{"formula": "Ru(cyclo[CH₂CHCHCHCHCH])(CO)₃* → Ru(CO)₃* + cyclo[CH₂CHCHCHCHCH]* on the Al/Ru-terminated RuAl(110) surface", "xc": "harmonic transition-state theory on r2SCAN+rVV10//rev-vdW-DF2", "remark": "the same calculation in rev-vdW-DF2 missed its lab check on barriers; an earlier saddle may be higher; the slab's lower magnetic state isn't used", "log10 of the backward rate constant in site⁻¹ s⁻¹ at 300 °C and unit coverages": 3.9}
{"formula": "β-Ga2O3", "sg": "C2/m", "case": "Be on Ga's site next to Li on Ga's site, charge -2, spin 1/2, on the Ga site with 4 O at a mean 1.84 Å and the Ga site with 6 O at a mean 2.00 Å, about C1 symmetry, nucleus: Be with 4 O at 1.63 to 1.74 Å, part of the defect, 1.69 Å from the atom with the most spin", "xc": "DD-PBE0 on HSE06 geometries", "isotropic hyperfine coupling constant for ⁹Be [MHz]": 3.98, "axial hyperfine constant (A∥ − a_iso)/2 of the ⁹Be nucleus [MHz]": -1.45, "e²qQ/h (⁹Be) [MHz]": 0.61, "site spin magnetisation (Voronoi-cell integration) [electrons]": -0.009}
{"formula": "cleavage of Ge–O in Ge(GeH₃)₃–OGeH₃ by HF₂⁻ (aq.), native Ge oxide cluster model", "case": "associative pathway, 3 additional explicit waters, etchant concentration 1 mol/L", "xc": "PBE0-D3(BJ)/SMD//B3LYP-D4", "remark": "this method missed its lab check; the change with temperature is unreliable", "log10 of the per-bond transition state theory rate in s⁻¹ at 80 °C in 1 M etchant": 0.8}
{"formula": "(0001) surface of β-Si₃N₄ terminated by NH₂ (6.0 nm⁻²) and NH (6.0 nm⁻²)", "case": "etch step (*N)2SiF2 + HCl(g) + NH3(g) → (*N)SiClF2 + *NH + NH3(g) (HCl breaking the Si-N back bond, with NH3 as the proton's relay; once the site has reacted with 1 HF; the site also has a dative bond to *NH2), cell area 1.50 nm²", "xc": "r2SCAN+rVV10", "remark": "other bonds change too", "new Si-Cl bond length in the product [angstrom]": 2.06, "new N-H bond length in the product [angstrom]": 1.02}